DFT results

AM05 run on RhNi2Zn3 (P4/mmm), substitutional Au on the Ni site (Au_Ni), 1 out of 8 (remark: doubtful: it includes the strain energy of another functional's geometry) finished: substitution energy E_sub = 0.24 eV
hybrid DFT (HSE06) run on HgPb2Br4 (C2/m), neutral Pb vacancy, 35-atom cell finished: calculated largest spacing between adjacent energy levels near the Fermi level = 2.198 eV, calculated E_LUMO − E_HOMO = 2.198 eV
hybrid DFT (HSE06) run on NbWMo6 (P4/mmm), neutral antisite Mo on the Nb sublattice (Mo_Nb), simulation box of 32 atoms finished: N(E) within ~0.4 eV of EF = 0.396 states/eV per atom
r2SCAN+SOC run on MoIr3 (P63/mmc), (10-10) surface, 14.2 Å film finished: N(E) within ~0.2 eV of EF = 0.718 states/eV per atom
hybrid DFT (HSE06) run on Ba2TaAs3 (Cmcm), (100) surface plane, 12.8 Å thick layer finished: calculated band-gap energy = 0.00 eV
HLE17 run on NbW2MoS8 (Pm), sheet, 1-layer slab finished: workfunction = 7.28 eV
DFT-PBEsol run on Cs2RbMnO4 (Imm2), (100) surface plane, 15.7 Å thick layer finished: surface energy = 0.31 J m⁻²
hybrid DFT (HSE06) run on CsSnBi (P6_3mc), (11-20) surface plane, 9.2 Å thick layer finished: calculated band-gap energy = 0.79 eV
SOGGA run on Ti4CoZn3 (P4/mmm), (110) surface plane, 10.7 Å thick layer (remark: doubtful: it includes the strain energy of another functional's geometry) finished: surface energy = 2.13 J m⁻²
DFT-PBEsol run on TiAgAl2 (P4mm), (110) surface plane, 6.3 Å thick layer finished: N(E) within ~0.2 eV of EF = 0.752 states/eV per atom
PET-OMat-S (machine-learned potential) run on Hf3W2Ti3Si8 (Pm), In substituting for Si (site 8 of 8), 1 in 16 finished: substitution energy E_sub = 1.81 eV
DFT-PBEsol run on HfTe, (11-20) film, ≈7 Å thick, Te → S substitution at the outermost Te sites finished: calculated band-gap energy = 0.00 eV
DFT-PBEsol run on ordered InP0.4As0.6 (F222), substitutional Se on the As site (Se_As) (site 2 of 2), 1 out of 9 finished: substitution energy E_sub = 0.08 eV
DFT-PBEsol run on FeNi5P (P4/mmm), neutral vacant Ni site (Va_Ni) (11-fold site), simulation box of 28 atoms finished: N(E) within ~0.4 eV of EF = 0.669 states/eV per atom, spin polarization near EF = -30.88 %, total magnetization of the cell = 18.65 μB, largest local spin magnetic moment μ_spin = 3.084 μB
DFT (r2SCAN) run on ZrPd12Bi3 (P4/mmm), neutral Kr interstitial defect (Kr_i), simulation box of 32 atoms (remark: doubtful: the average over energy may be far from the value at the Fermi level itself, and can even change the other way) finished: N(E) within ~0.4 eV of EF = 0.422 states/eV per atom
DD-r2SCANH run on K2SrSnCl6 (R3), neutral Li interstitial defect (Li_i), simulation box of 30 atoms finished: calculated E_LUMO − E_HOMO = 3.379 eV, total magnetization of the cell = 1 μB, largest local spin magnetic moment μ_spin = 0.373 μB
DFT-PBEsol run on ordered Mg0.2Cd0.8O (I4/mmm) finished: N(E) within ~0.2 eV of EF = 0.166 states/eV per atom
MACE-MPA-0 (machine-learned potential) run on Ta3Cr8Ga (P3m1), neutral vacant Cr site (Va_Cr) (site 2 of 4), 36-atom simulation cell, with respect to the elemental phases finished: defect formation energy = 1.67 eV
DFT-PBEsol run on CrPt (P4/mmm), (101) surface plane, 13.0 Å thick layer (remark: not the ground state; doubtful: the cells may be in different spin or electronic states, so their differences needn't come from the stated change) finished: spin polarization near EF = 2.09 %, largest local spin magnetic moment μ_spin = 2.365 μB
DFT (r2SCAN) run on HfTaVC2 (R3m), substitutional Si on the C site (Si_C) (next to 3 Ta and 3 V), 1 out of 14 finished: N(E) within ~0.4 eV of EF = 0.464 states/eV per atom
hybrid DFT (HSE06) run on TiRuFeGe (F-43m), substitutional Tl on the Ge site (Tl_Ge), 1 out of 8 (remark: doubtful: it includes the strain energy of another functional's geometry) finished: substitution energy E_sub = 3.50 eV
hybrid DFT (HSE06) run on In2AlPSb2 (Cm), neutral antisite P on the Al sublattice (P_Al) (next to 2 P and 2 Sb), simulation box of 36 atoms finished: calculated largest spacing between adjacent energy levels near the Fermi level = 0.870 eV, calculated E_LUMO − E_HOMO = 0.870 eV
DFT-PBEsol run on La2Rh2Ga (Cmce) finished: N(E) within ~0.4 eV of EF = 0.770 states/eV per atom
DFT-PBEsol run on Ge2Si (Cmc2_1), (100) surface plane, hydrogen-terminated film, 11.8 Å thick finished: ionization potential = 4.41 eV
HSEsol run on Ti3MoC4 (R-3m) finished: N(E) within ~0.2 eV of EF = 0.190 states/eV per atom
N12 run on Sr5AgZn4 (P4/mmm), (110) surface, 10.7 Å film finished: workfunction = 2.40 eV
DFT-PBEsol run on FeCoNiB3 (Pm), neutral Co-on-Fe antisite (site 1 of 2), 48-atom cell finished: N(E) within ~0.4 eV of EF = 0.493 states/eV per atom, spin polarization near EF = -3.25 %, total magnetization of the cell = 0.814 μB, largest local spin magnetic moment μ_spin = 0.779 μB
DFT-PBEsol run on Ta5Mo2 (I4/mmm), (100) surface plane, 4.8 Å thick layer (remark: doubtful) finished: N(E) within ~0.2 eV of EF = 1.009 states/eV per atom
MS-PBEl run on HfZr2C3 (I4/mmm), (110) surface, 9.3 Å film finished: workfunction = 3.75 eV
hybrid DFT (HSE06) run on La4YSe5 (I4/m), (001) surface, 9.0 Å film (remark: doubtful) finished: N(E) within ~0.2 eV of EF = 0.387 states/eV per atom
optB88-vdW run on Pd2Au7CuSn6 (Pm), substitutional Ag on the Au site (Ag_Au) (site 5 of 7), dopant: Ag, 14.3% (remark: doubtful: the cells may differ in a second way, such as a distortion that only some of them made, so their differences needn't come from the stated change) finished: N(E) within ~0.4 eV of EF = 0.369 states/eV per atom
DFT-PBEsol run on Ba2SrCl6 (Immm) finished: cell length a = 5.041 Å, unit-cell parameter b = 7.135 Å, unit-cell parameter c = 15.07 Å